Calculated properties

[ωB97M-V/C-PCM//B3LYP-D4] aqueous reaction Si(OH)3-NHSi(OH)3 + HF + HCl (Si–N cleavage, silicon nitride cluster model), 3 extra explicit H2O, [preassociated etchant] = 1 M, associative mechanism (remark: this method missed its lab check): Gibbs energy of the reactant complex relative to the separated reactants (25 °C) = 3.8 kJ/mol, Gibbs energy of the first transition state relative to the separated reactants (Si-F forms and H transfer, 25 °C) = 4.7 kJ/mol, Gibbs energy of the intermediate relative to the separated reactants (adduct, 25 °C) = -27.9 kJ/mol, Gibbs energy of the second transition state relative to the separated reactants (Si-N breaks, 25 °C) = -21.1 kJ/mol, Gibbs energy of the product complex relative to the separated reactants (25 °C) = -92.7 kJ/mol
[ωB97M-V/SMD//B3LYP-D4] aqueous H2O2/F⁻ oxidation of the edge SiHF-Si bond on an H-terminated Si10 cage representing Si(100), 3 extra explicit H2O, preassociated etchant at 1 mol/L, multistep oxidation (remark: this method missed its lab check): Gibbs energy of the reactant complex relative to the separated reactants (25 °C) = 13.3 kJ/mol, Gibbs energy of the first intermediate relative to the separated reactants (adduct, 25 °C) = 15.0 kJ/mol, Gibbs energy of the second transition state relative to the separated reactants (2 H transfers, 25 °C) = 27.5 kJ/mol, Gibbs energy of the second intermediate relative to the separated reactants (adduct, 25 °C) = 14.0 kJ/mol, Gibbs energy of the third transition state relative to the separated reactants (2 Si-O bonds form, Si-Si breaks and O-O breaks, 25 °C) = 64.1 kJ/mol, Gibbs energy of the product complex relative to the separated reactants (25 °C) = -510.5 kJ/mol
[ωB97M-V/C-PCM//B3LYP-D4] H3PO4-mediated hydrolytic cleavage of the Si–H bond of Si(OH)3-H in water, 3 additional explicit water molecules, 1 M etchant, associative mechanism (remark: this method missed its lab check): Gibbs energy of the reactant complex relative to the separated reactants (25 °C) = 16.6 kJ/mol, Gibbs energy of the intermediate relative to the separated reactants (adduct, 25 °C) = 61.9 kJ/mol, Gibbs energy of the second transition state relative to the separated reactants (Si-H breaks and 4 H transfers, 25 °C) = 109.4 kJ/mol, Gibbs energy of the product complex relative to the separated reactants (25 °C) = -51.4 kJ/mol
[PBE0-D3(BJ)/SMD//B3LYP-D4] Si-H bond of Si(OSiH3)(SiH3)2-H, a cluster model of silicon's native oxide, cleaved in water by HF2⁻ with NH4⁺, 3 extra explicit H2O, [preassociated etchant] = 1 M, associative mechanism (remark: this method missed its lab check): Gibbs energy of the reactant complex relative to the separated reactants (25 °C) = 27.4 kJ/mol, Gibbs energy of the first transition state relative to the separated reactants (Si-F forms and 2 H transfers, 25 °C) = 45.5 kJ/mol, Gibbs energy of the intermediate relative to the separated reactants (adduct, 25 °C) = 43.2 kJ/mol, Gibbs energy of the second transition state relative to the separated reactants (Si-H breaks and H transfer, 25 °C) = 61.9 kJ/mol, Gibbs energy of the product complex relative to the separated reactants (25 °C) = -51.8 kJ/mol
[ωB97M-V/C-PCM//B3LYP-D4] Ga–P bond oxidation in Ga(OH)2(H2O)-PH2 (GaP cluster model) by aqueous H2O2, 2 extra explicit H2O, [etchant] = 1 M, multistep oxidation pathway (remark: this method missed its lab check; includes the metal's uptake of water; the metal may hold too few waters): Gibbs energy of the reactant complex relative to the separated reactants (25 °C) = -11.2 kJ/mol, Gibbs energy of the first transition state relative to the separated reactants (Ga-O forms and 2 H transfers, 25 °C) = 37.3 kJ/mol, Gibbs energy of the first intermediate relative to the separated reactants (with the bond whole and a new group other than water on the metal, 25 °C) = -4.8 kJ/mol, Gibbs energy of the second transition state relative to the separated reactants (2 H transfers, 25 °C) = 63.3 kJ/mol, Gibbs energy of the second intermediate relative to the separated reactants (with the bond whole and a new group other than water on the metal, 25 °C) = 7.0 kJ/mol, Gibbs energy of the product complex relative to the separated reactants (25 °C) = -353.5 kJ/mol
[r2SCAN-D4/SMD//B3LYP-D4] Si–Ge bond oxidation in SiH2(GeH3)-GeH3 (SiGe cluster model) by aqueous H2O2, 4 extra explicit waters, c(etchant) = 1 mol/L, oxidation in one step (remark: this method missed its lab check): Gibbs energy of the reactant complex relative to the separated reactants (25 °C) = 25.1 kJ/mol, Gibbs energy of the transition state relative to the separated reactants (Si-O forms, Ge-O forms, Si-Ge breaks, O-O breaks and 4 H transfers, 25 °C) = 82.4 kJ/mol, Gibbs energy of the product complex relative to the separated reactants (25 °C) = -391.2 kJ/mol
[r2SCAN-D4/SMD//B3LYP-D4] cleavage of the Si–H bond in Si(SiH3)(OH)2-H (Si cluster model) by aqueous NH2O⁻, 3 additional explicit water molecules, 1 M etchant, associative mechanism (remark: this method missed its lab check): Gibbs energy of the reactant complex relative to the separated reactants (25 °C) = -31.5 kJ/mol, Gibbs energy of the first transition state relative to the separated reactants (Si-O forms and H transfer, 25 °C) = -3.1 kJ/mol, Gibbs energy of the first intermediate relative to the separated reactants (adduct, 25 °C) = -11.6 kJ/mol, Gibbs energy of the second transition state relative to the separated reactants (Si-H breaks, 25 °C) = 31.5 kJ/mol, Gibbs energy of the second intermediate relative to the separated reactants (with the bond broken and a new group on the center, 25 °C) = -6.1 kJ/mol, Gibbs energy of the third transition state relative to the separated reactants (H transfer, 25 °C) = -2.9 kJ/mol
[PBE0-D3(BJ)/SMD//B3LYP-D4] the aqueous cleavage of the Si-Ge bond of SiH(OH)2-GeH3 (a cluster model of SiGe) by HF2⁻ with NH4⁺, 3 further explicit waters, etchant at 1 mol/L, its parts already together, associative path (remark: this method missed its lab check): Gibbs energy of the reactant complex relative to the separated reactants (25 °C) = 12.9 kJ/mol, Gibbs energy of the first transition state relative to the separated reactants (Si-F forms, 25 °C) = 51.8 kJ/mol, Gibbs energy of the first intermediate relative to the separated reactants (adduct, 25 °C) = 32.5 kJ/mol, Gibbs energy of the second transition state relative to the separated reactants (Si-Ge breaks, 25 °C) = 47.4 kJ/mol, Gibbs energy of the second intermediate relative to the separated reactants (with the bond broken and a new group on the center, 25 °C) = 19.1 kJ/mol, Gibbs energy of the product complex relative to the separated reactants (25 °C) = -85.6 kJ/mol
[PBE0-D3(BJ)/SMD//B3LYP-D4] the aqueous oxidation of the Ge-Ge bond of Ge(OH)2F-GeH3 (a cluster model of germanium) by HO2⁻, 3 further explicit waters, etchant at 1 mol/L, multistep oxidation (remark: this method missed its lab check): Gibbs energy of the reactant complex relative to the separated reactants (25 °C) = -1.0 kJ/mol, Gibbs energy of the first transition state relative to the separated reactants (Ge-O forms, 25 °C) = 13.5 kJ/mol, Gibbs energy of the intermediate relative to the separated reactants (adduct, 25 °C) = -17.1 kJ/mol, Gibbs energy of the second transition state relative to the separated reactants (Ge-O forms, Ge-Ge breaks and O-O breaks, 25 °C) = 45.3 kJ/mol, Gibbs energy of the product complex relative to the separated reactants (25 °C) = -378.5 kJ/mol
[ωB97M-V/C-PCM//B3LYP-D4] aqueous-phase HCl attack that cleaves the Sn–O bond of the Sn-silicate model cluster SnF3-OSi(OH)3, 3 extra explicit H2O, [preassociated etchant] = 1 M, via initial coordination of the entering group to the metal (remark: this method missed its lab check; includes the metal's uptake of water; the metal may hold too few waters; forms with a further bridge, which can be much lower, were left out): Gibbs energy of the reactant complex relative to the separated reactants (25 °C) = -110.0 kJ/mol, Gibbs energy of the first transition state relative to the separated reactants (Sn-Cl forms, 25 °C) = -68.8 kJ/mol, Gibbs energy of the first intermediate relative to the separated reactants (with the bond whole and a new group other than water on the metal, 25 °C) = -145.3 kJ/mol, Gibbs energy of the second transition state relative to the separated reactants (H transfer, 25 °C) = -137.3 kJ/mol, Gibbs energy of the second intermediate relative to the separated reactants (with the bond whole and a new group other than water on the metal, 25 °C) = -142.2 kJ/mol, Gibbs energy of the third transition state relative to the separated reactants (Sn-O breaks, 25 °C) = -102.9 kJ/mol
[ωB97M-V/C-PCM//B3LYP-D4] aqueous oxidation of the Si-Ge bond of Si(OH)2-Ge on an edge of a ten-atom cage cut from silicon and capped with H, as on a (100) face, with Si elsewhere (a cluster model of SiGe) by HO2⁻, 3 extra explicit H2O, [etchant] = 1 M, multistep oxidation pathway (remark: this method missed its lab check): Gibbs energy of the reactant complex relative to the separated reactants (25 °C) = -25.1 kJ/mol, Gibbs energy of the first transition state relative to the separated reactants (Si-O forms, 25 °C) = 9.6 kJ/mol, Gibbs energy of the intermediate relative to the separated reactants (adduct, 25 °C) = -27.4 kJ/mol, Gibbs energy of the second transition state relative to the separated reactants (Ge-O forms, Si-Ge breaks, O-O breaks and H transfer, 25 °C) = -7.1 kJ/mol, Gibbs energy of the product complex relative to the separated reactants (25 °C) = -460.2 kJ/mol
[ωB97M-V/SMD//B3LYP-D4] breaking of the Si–O bond in the SiO2 model compound Si(OH)2F-OSiH3 by HF combined with ethanoic acid under aqueous conditions, 3 extra explicit H2O, [preassociated etchant] = 1 M, associative mechanism (remark: this method missed its lab check): Gibbs energy of the reactant complex relative to the separated reactants (25 °C) = 11.9 kJ/mol
[DLPNO-CCSD(T)/CBS//B3LYP-D4 plus ωB97M-V/SMD solvation] the aqueous cleavage of the Si-O bond of Si(OH)3-OH by acid hydrolysis with H3O⁺, 2 further explicit waters, etchant at 1 mol/L, associative path (remark: this method missed its lab check; probably too high, as the hydronium must stay beside the bond): Gibbs energy of the reactant complex relative to the separated reactants (25 °C) = 29.7 kJ/mol, Gibbs energy of the first transition state relative to the separated reactants (Si-O forms, 25 °C) = 56.4 kJ/mol, Gibbs energy of the intermediate relative to the separated reactants (adduct, 25 °C) = 52.2 kJ/mol, Gibbs energy of the second transition state relative to the separated reactants (Si-O breaks and H transfer, 25 °C) = 60.8 kJ/mol, Gibbs energy of the product complex relative to the separated reactants (25 °C) = 29.7 kJ/mol
[r2SCAN-D4/SMD//B3LYP-D4] oxidation of the Si-Si bond in the silicon cluster model Si(SiH3)2F-SiH3 by aqueous H2O2/HF, 3 extra explicit H2O, preassociated etchant at 1 mol/L, multistep oxidation (remark: this method missed its lab check): Gibbs energy of the reactant complex relative to the separated reactants (25 °C) = 23.3 kJ/mol, Gibbs energy of the first transition state relative to the separated reactants (Si-O forms and H transfer, 25 °C) = 43.4 kJ/mol, Gibbs energy of the intermediate relative to the separated reactants (adduct, 25 °C) = 44.1 kJ/mol, Gibbs energy of the second transition state relative to the separated reactants (Si-O forms, Si-Si breaks, O-O breaks and 3 H transfers, 25 °C) = 54.3 kJ/mol, Gibbs energy of the product complex relative to the separated reactants (25 °C) = -490.7 kJ/mol
[PBE0-D3(BJ)/SMD//B3LYP-D4] the aqueous cleavage of the Al-O bond of Al(OH)2(H2O)-OSi(OH)3 (a cluster model of a silicate of Al) by oxalic acid, 3 further explicit waters, etchant at 1 mol/L, a path on which the metal first binds the new group (remark: this method missed its lab check; includes the metal's uptake of water; the metal may hold too few waters; forms with a further bridge, which can be much lower, were left out): Gibbs energy of the reactant complex relative to the separated reactants (25 °C) = -34.5 kJ/mol, Gibbs energy of the first transition state relative to the separated reactants (Al-O forms, 25 °C) = 0.0 kJ/mol
[LC-ωPBE-D3(BJ)/SMD//B3LYP-D4] aqueous oxidation of the Si-Sb bond of SiF3-SbH2 (a cluster model of antimony-doped silicon) by H2O2, 3 extra explicit H2O, [etchant] = 1 M, multistep oxidation pathway (remark: this method missed its lab check): Gibbs energy of the reactant complex relative to the separated reactants (25 °C) = 31.0 kJ/mol, Gibbs energy of the first transition state relative to the separated reactants (Si-O forms and H transfer, 25 °C) = 35.1 kJ/mol, Gibbs energy of the intermediate relative to the separated reactants (adduct, 25 °C) = 33.2 kJ/mol, Gibbs energy of the second transition state relative to the separated reactants (Sb-O forms, Si-Sb breaks, O-O breaks and H transfer, 25 °C) = 75.6 kJ/mol, Gibbs energy of the product complex relative to the separated reactants (25 °C) = -418.1 kJ/mol
[ωB97M-V/SMD//B3LYP-D4] HCl-driven scission of the Ge–O bond of Ge(GeH3)(OH)2–OGeH3, a cluster model of native germanium oxide, in aqueous solution, 3 extra explicit H2O, [preassociated etchant] = 1 M, associative mechanism (remark: this method missed its lab check): Gibbs energy of the reactant complex relative to the separated reactants (25 °C) = 7.0 kJ/mol, Gibbs energy of the first transition state relative to the separated reactants (Ge-Cl forms and H transfer, 25 °C) = 17.5 kJ/mol, Gibbs energy of the intermediate relative to the separated reactants (adduct, 25 °C) = 9.3 kJ/mol, Gibbs energy of the second transition state relative to the separated reactants (Ge-O breaks, 25 °C) = 16.0 kJ/mol, Gibbs energy of the product complex relative to the separated reactants (25 °C) = 8.7 kJ/mol
[LC-ωPBE-D3(BJ)/SMD//B3LYP-D4] the aqueous cleavage of the Si-N bond of Si(OH)3-NHSi(NH2)3 (a cluster model of silicon nitride) by water (helped by H3PO4), 3 further explicit waters, etchant at 1 mol/L, associative path (remark: this method missed its lab check): Gibbs energy of the reactant complex relative to the separated reactants (25 °C) = -29.1 kJ/mol, Gibbs energy of the first transition state relative to the separated reactants (Si-O forms, 25 °C) = 22.2 kJ/mol, Gibbs energy of the first intermediate relative to the separated reactants (adduct, 25 °C) = 16.2 kJ/mol, Gibbs energy of the second intermediate relative to the separated reactants (adduct, 25 °C) = 29.7 kJ/mol, Gibbs energy of the third transition state relative to the separated reactants (H transfer, 25 °C) = 31.4 kJ/mol, Gibbs energy of the third intermediate relative to the separated reactants (adduct, 25 °C) = 7.5 kJ/mol
[LC-ωPBE-D3(BJ)/SMD//B3LYP-D4] the aqueous cleavage of the Si-Ge bond of SiH2(GeH3)-GeH3 (a cluster model of SiGe) by HF, 1 further explicit water, etchant at 1 mol/L, associative path (remark: this method missed its lab check): Gibbs energy of the reactant complex relative to the separated reactants (25 °C) = 27.8 kJ/mol, Gibbs energy of the intermediate relative to the separated reactants (adduct, 25 °C) = 146.7 kJ/mol, Gibbs energy of the second transition state relative to the separated reactants (Si-Ge breaks and H transfer, 25 °C) = 153.2 kJ/mol
[ωB97M-V/C-PCM//B3LYP-D4] aqueous-phase H3PO4 attack that cleaves the Y–O bond of the Y-silicate model cluster Y(OH)2(H2O)-OSi(OH)3, microsolvated by 3 extra waters, 1 mol/L etchant, metal binds the entering ligand first (remark: this method missed its lab check; includes the metal's uptake of water; the metal may hold too few waters; forms with a further bridge, which can be much lower, were left out): Gibbs energy of the reactant complex relative to the separated reactants (25 °C) = -131.4 kJ/mol, Gibbs energy of the first transition state relative to the separated reactants (Y-O forms, 25 °C) = -123.8 kJ/mol, Gibbs energy of the first intermediate relative to the separated reactants (with the bond whole and a new group other than water on the metal, 25 °C) = -171.1 kJ/mol, Gibbs energy of the second transition state relative to the separated reactants (Y-O forms, 25 °C) = -143.0 kJ/mol, Gibbs energy of the second intermediate relative to the separated reactants (with the bond whole and a new group other than water on the metal, 25 °C) = -178.2 kJ/mol
[LC-ωPBE-D3(BJ)/SMD//B3LYP-D4] the aqueous cleavage of the Si-O bond of Si(OH)2F-OSi(OH)3 (a cluster model of SiO2) by H3PO4, 6 further explicit waters, etchant at 1 mol/L, associative path (remark: this method missed its lab check): Gibbs energy of the reactant complex relative to the separated reactants (25 °C) = 3.1 kJ/mol, Gibbs energy of the first transition state relative to the separated reactants (Si-O forms, 25 °C) = 32.2 kJ/mol, Gibbs energy of the first intermediate relative to the separated reactants (adduct, 25 °C) = 19.6 kJ/mol, Gibbs energy of the second transition state relative to the separated reactants (H transfer, 25 °C) = 53.0 kJ/mol, Gibbs energy of the second intermediate relative to the separated reactants (adduct, 25 °C) = 53.5 kJ/mol, Gibbs energy of the third transition state relative to the separated reactants (Si-O breaks, 25 °C) = 56.8 kJ/mol
[r2SCAN-D4/SMD//B3LYP-D4] the aqueous cleavage of the Si-Cl bond of Si(SiH3)3-Cl (a cluster model of silicon after a halogen's etch) by OH⁻, 4 further explicit waters, etchant at 1 mol/L, associative path (remark: this method missed its lab check): Gibbs energy of the reactant complex relative to the separated reactants (25 °C) = 29.2 kJ/mol, Gibbs energy of the intermediate relative to the separated reactants (adduct, 25 °C) = 8.0 kJ/mol, Gibbs energy of the product complex relative to the separated reactants (25 °C) = -77.0 kJ/mol
[r2SCAN-D4/SMD//B3LYP-D4] aqueous cleavage of the Si-H bond of Si-H at a corner of a ten-atom cage cut from silicon and capped with H, as on a (111) face (a cluster model of silicon) by HF with H3O⁺, direct mechanism with no adduct intermediate, 3 additional explicit waters, preformed etchant complex at 1 mol/L (remark: this method missed its lab check): Gibbs energy of the reactant complex relative to the separated reactants (25 °C) = 33.4 kJ/mol, Gibbs energy of the transition state relative to the separated reactants (Si-F forms, Si-H breaks and H transfer, 25 °C) = 129.7 kJ/mol, Gibbs energy of the product complex relative to the separated reactants (25 °C) = -25.0 kJ/mol
[ωB97M-V/C-PCM//B3LYP-D4] water attack on Si(OH)3-F with Si–F bond rupture in aqueous media, 6 additional explicit water molecules, pure water, associative mechanism (remark: this method missed its lab check): Gibbs energy of the reactant complex relative to the separated reactants (25 °C) = 1.8 kJ/mol, Gibbs energy of the first transition state relative to the separated reactants (Si-O forms, 25 °C) = 36.9 kJ/mol, Gibbs energy of the first intermediate relative to the separated reactants (adduct, 25 °C) = 32.8 kJ/mol, Gibbs energy of the second intermediate relative to the separated reactants (adduct, 25 °C) = 53.3 kJ/mol, Gibbs energy of the third transition state relative to the separated reactants (Si-F breaks, 25 °C) = 72.8 kJ/mol, Gibbs energy of the product complex relative to the separated reactants (25 °C) = 32.1 kJ/mol
[LC-ωPBE-D3(BJ)/SMD//B3LYP-D4] the aqueous cleavage of the Hf-N bond of HfF3-NH2 (a cluster model of the oxidised surface of a nitride of Hf) by acid hydrolysis with H3O⁺, 3 further explicit waters, etchant at 1 mol/L, hydrolysis (remark: this method missed its lab check; includes the metal's uptake of water; the metal may hold too few waters): Gibbs energy of the reactant complex relative to the separated reactants (25 °C) = -159.9 kJ/mol, Gibbs energy of the transition state relative to the separated reactants (Hf-N breaks and H transfer, 25 °C) = -111.5 kJ/mol, Gibbs energy of the product complex relative to the separated reactants (25 °C) = -180.5 kJ/mol
[DLPNO-CCSD(T)/CBS//B3LYP-D4 plus ωB97M-V/SMD solvation] Si–Cl bond-breaking reaction in water between HF and the Si(SiH3)3–Cl cluster model of halogen-etched Si, 2 additional explicit water molecules, 1 M etchant, associative mechanism (remark: this method missed its lab check): Gibbs energy of the reactant complex relative to the separated reactants (25 °C) = 35.9 kJ/mol, Gibbs energy of the first transition state relative to the separated reactants (Si-F forms and H transfer, 25 °C) = 48.6 kJ/mol, Gibbs energy of the intermediate relative to the separated reactants (adduct, 25 °C) = 41.9 kJ/mol, Gibbs energy of the second transition state relative to the separated reactants (Si-Cl breaks and H transfer, 25 °C) = 76.0 kJ/mol, Gibbs energy of the product complex relative to the separated reactants (25 °C) = 22.1 kJ/mol
[PBE0-D3(BJ)/SMD//B3LYP-D4] scission of the boron–oxygen bond of B(OH)F-OSi(OH)3, a cluster model of borosilicate glass, by HF2⁻ accompanied by NH4⁺ in water, 3 extra explicit H2O, [preassociated etchant] = 1 M, associative mechanism (remark: this method missed its lab check): Gibbs energy of the reactant complex relative to the separated reactants (25 °C) = -0.6 kJ/mol, Gibbs energy of the first transition state relative to the separated reactants (B-F forms, 25 °C) = 20.1 kJ/mol, Gibbs energy of the first intermediate relative to the separated reactants (adduct, 25 °C) = -24.6 kJ/mol, Gibbs energy of the second transition state relative to the separated reactants (H transfer, 25 °C) = 3.7 kJ/mol, Gibbs energy of the second intermediate relative to the separated reactants (adduct, 25 °C) = 4.0 kJ/mol, Gibbs energy of the product complex relative to the separated reactants (25 °C) = -39.8 kJ/mol
[LC-ωPBE-D3(BJ)/SMD//B3LYP-D4] wet-etch reaction in which aqueous HF2⁻ cleaves the Si-O bond of SiF3-OPO(OH)2 (a molecular model of phosphosilicate glass), 3 additional explicit water molecules, 1 M etchant, associative mechanism (remark: this method missed its lab check): Gibbs energy of the reactant complex relative to the separated reactants (25 °C) = -18.0 kJ/mol
[PBE0-D3(BJ)/SMD//B3LYP-D4] the aqueous cleavage of the Si-O bond of Si(CF3)(OH)2-OSiH3 (a cluster model of a low-k film or a silane's monolayer) by water (helped by H3PO4), 3 further explicit waters, etchant at 1 mol/L, associative path (remark: this method missed its lab check): Gibbs energy of the reactant complex relative to the separated reactants (25 °C) = 7.5 kJ/mol, Gibbs energy of the first transition state relative to the separated reactants (Si-O forms, 25 °C) = 42.7 kJ/mol, Gibbs energy of the first intermediate relative to the separated reactants (adduct, 25 °C) = 41.7 kJ/mol, Gibbs energy of the second transition state relative to the separated reactants (2 H transfers, 25 °C) = 53.4 kJ/mol, Gibbs energy of the second intermediate relative to the separated reactants (adduct, 25 °C) = 43.9 kJ/mol, Gibbs energy of the third transition state relative to the separated reactants (H transfer, 25 °C) = 51.1 kJ/mol
[LC-ωPBE-D3(BJ)/SMD//B3LYP-D4] HCl-mediated Sn–O bond scission in the SnO2 model cluster SnF3-OSn(OH)3 in water, 3 extra explicit H2O, [preassociated etchant] = 1 M, via initial coordination of the entering group to the metal (remark: this method missed its lab check; includes the metal's uptake of water; the metal may hold too few waters; forms with a further bridge, which can be much lower, were left out): Gibbs energy of the reactant complex relative to the separated reactants (25 °C) = -140.2 kJ/mol, Gibbs energy of the first transition state relative to the separated reactants (Sn-Cl forms, 25 °C) = -101.7 kJ/mol, Gibbs energy of the intermediate relative to the separated reactants (with the bond whole and a new group other than water on the metal, 25 °C) = -198.1 kJ/mol, Gibbs energy of the second transition state relative to the separated reactants (Sn-O breaks, 25 °C) = -129.5 kJ/mol, Gibbs energy of the product complex relative to the separated reactants (25 °C) = -161.8 kJ/mol
[PBE0-D3(BJ)/SMD//B3LYP-D4] aqueous-phase HCl attack that cleaves the Zr–O bond of the Zr-silicate model cluster ZrF3-OSi(OH)3, 3 extra explicit H2O, [preassociated etchant] = 1 M, via initial coordination of the entering group to the metal (remark: this method missed its lab check; includes the metal's uptake of water; the metal may hold too few waters; forms with a further bridge, which can be much lower, were left out): Gibbs energy of the reactant complex relative to the separated reactants (25 °C) = -56.0 kJ/mol, Gibbs energy of the first transition state relative to the separated reactants (Zr-Cl forms, 25 °C) = -11.0 kJ/mol, Gibbs energy of the first intermediate relative to the separated reactants (with the bond whole and a new group other than water on the metal, 25 °C) = -44.0 kJ/mol, Gibbs energy of the second intermediate relative to the separated reactants (with the bond whole and a new group other than water on the metal, 25 °C) = -50.9 kJ/mol, Gibbs energy of the third transition state relative to the separated reactants (Zr-O breaks, 25 °C) = -18.5 kJ/mol, Gibbs energy of the product complex relative to the separated reactants (25 °C) = -53.4 kJ/mol
[ωB97M-V/C-PCM//B3LYP-D4] aqueous cleavage of the Si-Si bond of SiH(OSiH3)(SiH3)-SiH3 (a cluster model of silicon's native oxide) by water (helped by NH3), 3 additional explicit water molecules, 1 M etchant, associative mechanism (remark: this method missed its lab check): Gibbs energy of the reactant complex relative to the separated reactants (25 °C) = 41.3 kJ/mol, Gibbs energy of the first transition state relative to the separated reactants (Si-O forms and H transfer, 25 °C) = 46.9 kJ/mol, Gibbs energy of the first intermediate relative to the separated reactants (adduct, 25 °C) = 46.2 kJ/mol, Gibbs energy of the second transition state relative to the separated reactants (Si-Si breaks, 25 °C) = 60.8 kJ/mol, Gibbs energy of the second intermediate relative to the separated reactants (with the bond broken and a new group on the center, 25 °C) = 45.6 kJ/mol, Gibbs energy of the third transition state relative to the separated reactants (H transfer, 25 °C) = 49.1 kJ/mol